Calculations on Na2SeS (P63mc) with mTASK yield a calculated band gap of 2.27 eV.
With r²SCAN, we obtain for the (111) face of cubic nickel digermanide (NiGe<sub>2</sub>) (Fm-3m) (13.1 Å thin film) a calculated band gap of 0.00 eV.